| crystal | space group | system | theory | result |
|---|---|---|---|---|
| Ga2Se2S | Cm | -3% biaxial strain parallel to (100) | r2SCAN+D3(BJ)-ATM | energy relative to the unstrained cell 20.36 meV/atom; mean in-plane stress, positive in tension -4.996 GPa |
| Cu2CdSiS2Te2 | C2 | uniaxial ε_[001] = +2%, ε_⊥ = 0 | DFT (PBEsol) | energy relative to the unstrained cell 2.544 meV/atom; uniaxial stress, positive in tension 1.782 GPa |
| Ta4Au intermetallic | I4/m | +2% biaxial strain parallel to (110) | EAM (force field) | energy relative to the unstrained cell 9.055 meV/atom; mean in-plane stress, positive in tension 3.928 GPa |
| TiAl2 intermetallic | Cmmm | sheared by +4.5% between the [100] and [001] axes | MACE-MPA-0 (machine-learned potential) | energy relative to the unstrained cell 11.36 meV/atom; shear stress 5.141 GPa |